monoclinic ordered Hf<sub>2</sub>NiAs<sub>0.75</sub>P<sub>0.25</sub> (space group Cm), +1.5% biaxial strain parallel to (001) by DFT (r2SCAN) -> cell parameter a 10.62 Å, b-axis lattice constant 7.371 Å, c 7.513 Å, theoretical density 11.66 g/cc, nearest-neighbor distance averaged over all atoms 2.522 Å, smallest first-neighbour distance of nickel 2.329 Å